According to DD-RSH-CAM with spin-orbit coupling, Ga4SnO8 (C2/m) has a calculated E_g^dir − E_g (DD-RSH-CAM) of 0.05 eV.

At the DD-RSH-CAM with spin-orbit coupling level, RbSr2Nb3O10 (P4/mbm) shows a calculated E_g^dir − E_g (DD-RSH-CAM) of 0.00 eV.

At the DD-RSH-CAM with spin-orbit coupling level, double perovskite La2MgTiO6 shows a calculated E_g^dir − E_g (DD-RSH-CAM) of 0.00 eV.

According to DD-RSH-CAM with spin-orbit coupling, InSbS3 (Cmc2_1) has a calculated E_g^dir − E_g (DD-RSH-CAM) of 0.66 eV.

At the DD-RSH-CAM with spin-orbit coupling level, Zn5Te4Se (P3m1) shows a calculated E_g^dir − E_g (DD-RSH-CAM) of 0.00 eV.

At the DD-RSH-CAM with spin-orbit coupling level, Ag2SnSeS2 (Cmc2_1) shows a calculated E_g^dir − E_g (DD-RSH-CAM) of 0.00 eV.

At the DD-RSH-CAM level, NaSi (C2/c) shows a calculated E_g^dir − E_g (DD-RSH-CAM) of 0.10 eV.

According to DD-RSH-CAM with spin-orbit coupling, Ba2ZnN2 (I4/mmm) has a calculated E_g^dir − E_g (DD-RSH-CAM) of 0.11 eV.